Gd2Ni2Si5Ge in Amm2 was studied in DFT-r2SCAN, where its net magnetic moment μ equals 1.4 μB per atom. CoPd5 in P-62m was studied in LDA (VWN), where its net magnetic moment μ equals 0.6 μB per atom.